First-principles data

compound; case; method; remark; reaction energy ΔE = E(separated products) − E(separated reactants) [eV]
H-terminated Si(111) with one H per top-layer Si atom; etch step (*Si)GeF3 + F(g) → *Si• + GeF4(g) (F• breaking the last Ge-Si back bond, from the Ge side), A = 1.15 nm² per surface cell; r²SCAN+rVV10; not checked against measurements; -2.20